Formula, System, Theory, Remark, Result
a-GaZnO (Ga:Zn = 5:1), "Ga atom (bonded to 4 O and 1 H; to 5 O without the defect; 1.73 Å from the defect) at an O vacancy holding two H (charge 0; as two H on metals; the missing O was bonded to 3 Ga; nearest metals Ga at 1.6 Å, Ga at 2.0 Å, Ga at 2.1 Å, Ga at 3.5 Å and Ga at 3.5 Å)", r²SCAN, such values missed their lab check; a learned potential made the glass, quadrupole coupling C_Q of ⁷¹Ga -10.6 MHz; field-gradient asymmetry η 0.84
amorphous In-Ga-Zn-O (In:Ga:Zn = 1:4:1), "Ga atom (bonded to 4 O; to 5 O without the defect; 2.12 Å from the defect) at an O vacancy holding one H (charge +1; as H on metal; the missing O was bonded to 3 Ga; nearest metals Ga at 1.8 Å, Ga at 2.0 Å, Ga at 2.1 Å, Ga at 2.8 Å and Ga at 3.4 Å)", LAK on r2SCAN geometries, such values missed their lab check; a learned potential made the glass, quadrupole coupling C_Q of ⁷¹Ga -20.7 MHz
a-GaZnO (Ga:Zn = 2:1), "Ga atom (bonded to 5 O; 3.84 Å from the defect) at an O vacancy holding two H (charge +2; as one H on metal and a hydroxyl; the missing O was bonded to 3 Ga; nearest metals Ga at 1.6 Å, Ga at 2.0 Å, Ga at 2.3 Å, Zn at 3.1 Å and Ga at 3.2 Å)", LAK on r2SCAN geometries, such values missed their lab check; a learned potential made the glass, quadrupole coupling C_Q of ⁷¹Ga -18.9 MHz
amorphous In-Ga-Zn-O (In:Ga:Zn = 2:1:1), "Ga atom (bonded to 4 O at 1.85 to 1.88 Å), pristine, quenched model 2", r²SCAN, such values missed their lab check; a learned potential made the glass, quadrupole coupling C_Q of ⁷¹Ga 5.9 MHz; field-gradient asymmetry η 0.39
amorphous In-Ga-Zn oxide (In:Ga:Zn = 1:1:2), "Ga atom (bonded to 4 O at 1.83 to 1.85 Å), defect-free, quenched sample 1", r²SCAN, "such values missed their lab check; a learned potential made the glass; the sign means little, as η is near 1", quadrupole coupling C_Q of ⁷¹Ga 4.8 MHz; field-gradient asymmetry η 0.92
amorphous In-Ga-Zn-O (In:Ga:Zn = 1:3:2), "Ga atom (bonded to 4 O at 1.77 to 1.89 Å), pristine, quenched model 5", r²SCAN, such values missed their lab check; a learned potential made the glass, quadrupole coupling C_Q of ⁷¹Ga -20.1 MHz; field-gradient asymmetry η 0.34
glassy Ga₂O₃, "Ga atom (bonded to 4 O; 3.77 Å from the defect) at interstitial H (charge -1; as H on metal; nearest metals Ga at 1.6 Å, Ga at 2.5 Å, Ga at 2.6 Å, Ga at 2.8 Å and Ga at 3.7 Å)", HSE06 on r2SCAN geometries, such values missed their lab check; a learned potential made the glass; usually not the lowest form at this charge; includes a lasting rearrangement of the glass, quadrupole coupling C_Q of ⁷¹Ga -13.3 MHz
amorphous In-Ga-Zn-O (In:Ga:Zn = 1:3:6), "Ga atom (bonded to 4 O; 3.07 Å from the defect) at an O vacancy (charge +2; the missing O was bonded to 1 In, 2 Ga and 1 Zn; nearest metals Zn at 2.3 Å, In at 2.6 Å, Ga at 2.8 Å, Ga at 2.9 Å and Ga at 3.1 Å)", HSE06 on r2SCAN geometries, "such values missed their lab check; a learned potential made the glass; the sign means little, as η is near 1", quadrupole coupling C_Q of ⁷¹Ga 9.9 MHz
amorphous InGaZnO4 of low density (4.75 g/cm³), "Ga atom (bonded to 4 O; 2.96 Å from the defect) at interstitial H (charge -1; as H on metal; nearest metals Zn at 1.6 Å, In at 2.1 Å, Zn at 2.1 Å, Ga at 3.0 Å and In at 3.2 Å)", r²SCAN, such values missed their lab check; a learned potential made the glass; usually not the lowest form at this charge, quadrupole coupling C_Q of ⁷¹Ga -15.8 MHz; field-gradient asymmetry η 0.82
amorphous In-Ga-Zn-O (In:Ga:Zn = 2:3:1), "Ga atom (with a share of the trapped electrons; neighbours O at 1.85, 1.91 and 1.95 Å; nearest metal In at 2.75 Å; 1.55 Å from the defect) at an O vacancy (charge 0; the missing O was bonded to 2 In, 1 Ga and 1 Zn; nearest metals Ga at 1.6 Å, In at 1.7 Å, Zn at 2.1 Å, In at 2.5 Å and In at 3.5 Å)", LAK on r2SCAN geometries, such values missed their lab check; a learned potential made the glass, quadrupole coupling C_Q of ⁷¹Ga -14.8 MHz; field-gradient asymmetry η 0.28
a-InGaO (In:Ga = 1:2), "Ga atom (bonded to 5 O at 1.87 to 2.04 Å), pristine, quenched model 2", LAK on r2SCAN geometries, such values missed their lab check; a learned potential made the glass, quadrupole coupling C_Q of ⁷¹Ga -13.4 MHz
amorphous In-Ga-Zn oxide (In:Ga:Zn = 3:1:1), "Ga atom (bonded to 4 O at 1.81 to 1.87 Å), defect-free, quenched sample 2", LAK on r2SCAN geometries, such values missed their lab check; a learned potential made the glass, quadrupole coupling C_Q of ⁷¹Ga -20.7 MHz
amorphous In-Ga-Zn oxide (In:Ga:Zn = 2:2:1), "Ga atom (bonded to 5 O; 3.77 Å from the defect) at interstitial H (charge -1; as H on metal; nearest metals In at 1.9 Å, In at 2.0 Å, In at 2.2 Å, Zn at 2.9 Å and Ga at 3.2 Å)", HSE06 on r2SCAN geometries, such values missed their lab check; a learned potential made the glass; usually not the lowest form at this charge, quadrupole coupling C_Q of ⁷¹Ga 14.3 MHz
amorphous In-Ga oxide (In:Ga = 2:1), "Ga atom (bonded to 5 O; 2.84 Å from the defect) at interstitial H (charge -1; as a hydroxyl; nearest metals In at 2.4 Å, In at 2.5 Å, In at 2.6 Å, Ga at 2.8 Å and In at 3.1 Å)", HSE06 on r2SCAN geometries, "such values missed their lab check; a learned potential made the glass; the structure isn't a minimum in HSE06; it may ionize in a larger cell; metals trap two of the electrons, and in HSE06 such forms are almost never as stable as charge +1", quadrupole coupling C_Q of ⁷¹Ga 8.3 MHz
a-GaZnO (Ga:Zn = 1:1), "Ga atom (bonded to 4 O; 3.50 Å from the defect) at an O vacancy holding one H (charge -1; as H on metal; the missing O was bonded to 1 Ga and 3 Zn; nearest metals Ga at 1.5 Å, Zn at 1.7 Å, Zn at 1.8 Å, Zn at 2.0 Å and Ga at 3.3 Å)", LAK on r2SCAN geometries, "such values missed their lab check; a learned potential made the glass; metals trap two of the electrons, and in HSE06 such forms are almost never as stable as charge +1", quadrupole coupling C_Q of ⁷¹Ga 13.4 MHz
amorphous In-Ga-Zn oxide (In:Ga:Zn = 1:2:1), "Ga atom (bonded to 5 O; 2.49 Å from the defect) at interstitial H (charge -1; as H on metal; nearest metals Ga at 1.7 Å, Zn at 1.7 Å, Ga at 2.5 Å, Zn at 2.7 Å and Ga at 3.0 Å)", r²SCAN, such values missed their lab check; a learned potential made the glass; usually not the lowest form at this charge; includes a lasting rearrangement of the glass, quadrupole coupling C_Q of ⁷¹Ga -15.2 MHz; field-gradient asymmetry η 0.40
amorphous In-Ga oxide (In:Ga = 1:5), "Ga atom (bonded to 5 O; to 6 O without the defect; 3.72 Å from the defect) at interstitial H (charge -1; as H on metal; nearest metals Ga at 1.5 Å, Ga at 2.5 Å, In at 2.5 Å, Ga at 3.0 Å and Ga at 3.2 Å)", HSE06 on r2SCAN geometries, such values missed their lab check; a learned potential made the glass; usually not the lowest form at this charge; includes a lasting rearrangement of the glass, quadrupole coupling C_Q of ⁷¹Ga -9.9 MHz
amorphous In-Ga-Zn oxide (In:Ga:Zn = 2:1:2), "Ga atom (bonded to 5 O; 2.75 Å from the defect) at an O vacancy holding one H (charge -1; as H on metal; the missing O was bonded to 1 In, 1 Ga and 2 Zn; nearest metals Ga at 1.5 Å, In at 1.9 Å, Zn at 2.2 Å, In at 3.0 Å and In at 3.6 Å)", HSE06 on r2SCAN geometries, "such values missed their lab check; a learned potential made the glass; metals trap two of the electrons, and in HSE06 such forms are almost never as stable as charge +1", quadrupole coupling C_Q of ⁷¹Ga 24.2 MHz
amorphous In-Ga-Zn-O (In:Ga:Zn = 3:1:2), "Ga atom (bonded to 4 O; 3.05 Å from the defect) at interstitial H (charge -1; as H on metal; nearest metals In at 1.7 Å, Ga at 1.9 Å, Zn at 2.9 Å, Ga at 3.0 Å and Ga at 3.2 Å)", r²SCAN, such values missed their lab check; a learned potential made the glass; usually not the lowest form at this charge, quadrupole coupling C_Q of ⁷¹Ga 13.4 MHz; field-gradient asymmetry η 0.46
amorphous In-Ga-Zn oxide (In:Ga:Zn = 3:2:1), "Ga atom (bonded to 4 O at 1.81 to 1.87 Å), defect-free, quenched sample 1", r²SCAN, such values missed their lab check; a learned potential made the glass, quadrupole coupling C_Q of ⁷¹Ga -15.5 MHz; field-gradient asymmetry η 0.60
amorphous In-Ga-Zn-O (In:Ga:Zn = 4:1:1), "Ga atom (bonded to 5 O; 3.24 Å from the defect) at an O vacancy (charge +2; the missing O was bonded to 3 In and 1 Zn; nearest metals Zn at 2.1 Å, In at 2.4 Å, In at 2.7 Å, In at 2.8 Å and Ga at 3.2 Å)", HSE06 on r2SCAN geometries, "such values missed their lab check; a learned potential made the glass; includes a lasting rearrangement of the glass; the sign means little, as η is near 1", quadrupole coupling C_Q of ⁷¹Ga -15.4 MHz
a-InGaO (In:Ga = 3:1), "Ga atom (bonded to 5 O at 1.87 to 2.15 Å), pristine, quenched model 1", r2SCAN with semicore states, such values missed their lab check; a learned potential made the glass, quadrupole coupling C_Q of ⁷¹Ga -10.0 MHz
amorphous In-Ga-Zn oxide (In:Ga:Zn = 4:2:3), "Ga atom (neighbours O at 1.82, 1.87 and 1.89 Å; H at 1.58 Å; nearest metal Zn at 3.20 Å; 1.58 Å from the defect) at an O vacancy holding one H (charge -1; as H on metal; the missing O was bonded to 1 In, 1 Ga and 2 Zn; nearest metals In at 1.4 Å, In at 2.1 Å, In at 2.1 Å, Zn at 3.0 Å and Ga at 3.4 Å)", LAK on r2SCAN geometries, "such values missed their lab check; a learned potential made the glass; metals trap two of the electrons, and in HSE06 such forms are almost never as stable as charge +1", quadrupole coupling C_Q of ⁷¹Ga 17.3 MHz; field-gradient asymmetry η 0.66